* Sc2NS (R-3m): hybrid DFT (HSE06) (remark: doubtful: it includes the strain energy of another functional's geometry) energy of formation -2.03 eV per atom
* Cd3S2Se (Immm), pressurized to 1.5 GPa: DFT (r2SCAN) volume 20.8 Å³ per atom